DFT results

MACE-MPA-0 (machine-learned potential) predicts that BeHgMgSe$_3$ [No. 8] has a G$_H$ of 22.62 GPa, a Young's modulus E in the Hill approximation of 59.46 GPa, a ν$_{VRH}$ of 0.315, an aggregate compressional wave velocity V$_P$ of 3.965 km s⁻¹, a speed of sound (shear waves, polycrystal) of 2.062 km s⁻¹ and a Debye characteristic temperature from elastic data of 236.6 K.
MACE-MPA-0 (machine-learned potential) gives CdSc2O4 [P-42m] a G$_H$ of 24.08 GPa, a Young's modulus E in the Hill approximation of 64.81 GPa, a C$_{11}$ of 94.11 GPa, a C$_{12}$ of 73.66 GPa, a C$_{13}$ of 54.66 GPa and a C$_{33}$ of 83.75 GPa.